Simulation summary

DFT-r2SCAN run on orthorhombic CsRbSnFI5 in No. 44 finished: effective mass of electrons = 0.31 m_0
WC run on trigonal Zn3STe2 in No. 164 finished: N(E) within ~0.2 eV of EF = 0.312 states/eV per atom